Computed values

Within PET-MAD (a learned potential), O on Y(0001) under -3% strain is found to have a O adsorption energy at 1/4 ML of -7.23 eV, a O adsorption energy from 1/4 to 1/2 ML of -7.09 eV, a O adsorption energy from 1/2 to 1 ML of -7.34 eV and a upright O vibration at 1/4 ML of 367 cm⁻¹.